Calculated properties

DFT (PBE) run on ZrSe2, two-dimensional (2D) nanosheet, +1.5% uniaxial strain in its plane, at right angles to a shortest lattice vector finished: ionization potential (IP) = 5.52 eV
DFT (PBE) run on InS, two-dimensional (2D) nanosheet finished: conduction band minimum below the vacuum level = 3.76 eV
PET-MAD-S 1.6 (machine-learned potential) run on InAlPSb (P3m1), -1% biaxial strain in the (11-20) plane finished: energy relative to the unstrained structure = 1.765 meV atom⁻¹, mean in-plane normal stress in the tension-positive convention = -1.061 GPa
DFT (PBEsol) run on CsCl-type AuLi (Pm-3m) (remark: doubtful) finished: average Fermi velocity = 11.09 10⁵ m/s
PET-OMAD-S (machine-learned potential) run on InAlBi2 (P3m1) finished: single-crystal elastic constant C44 = 13.90 GPa, Poisson's ratio (Voigt–Reuss–Hill average) = 0.316, speed of sound (longitudinal, polycrystalline) = 2.963 km/s, polycrystalline transverse sound velocity = 1.536 km/s, Debye characteristic temperature from elastic data = 156.6 K
AM05 run on KLaZr2O6 (P4/mmm) finished: computed VBM–CBM gap = 3.01 eV
revTPSS run on WSnGe2O8 (P2/m) finished: mean density of states in a window of roughly ±0.4 eV centred on EF = 0.217 states/eV per atom
DFT (PBEsol) run on Fe4PtPdNi2 (Pmm2) finished: mean density of states in a window of roughly ±0.2 eV centred on EF = 0.768 states/eV per atom, spin polarization P close to the Fermi level = -47.72 %, maximum local spin moment = 2.819 μ_B